r2SCAN run on TiSi (space group Pnma), Ni migration by the vacancy mechanism, on Si's site, paired with a vacancy of Si, axes b < c < a (remark: not checked against measurements) finished: vacancy–solute binding energy, positive for attraction = 0.12 eV
RPBE on r2SCAN geometries run on molybdenum phosphide MoP (space group P-6m2, No. 187), vacancy-mediated bismuth diffusion, P-site substitutional–vacancy pair, vacancy also on the P site (remark: not checked against measurements) finished: vacancy–solute binding energy, positive for attraction = 0.16 eV
RPBE on r2SCAN geometries run on tantalum nitride TaN (space group P-62m, No. 189), vacancy-mediated cobalt diffusion, Ta-site substitutional–vacancy pair, vacancy also on the Ta site (remark: not checked against measurements; may not be converged with the cell's size) finished: vacancy–solute binding energy, positive for attraction = -0.27 eV
optB86b-vdW on r2SCAN geometries run on ScAl intermetallic (space group Pm-3m, No. 221), vacancy-mediated chromium diffusion, Sc-site substitutional–vacancy pair, vacancy also on the Sc site (remark: not checked against measurements) finished: vacancy–solute binding energy, positive for attraction = 0.09 eV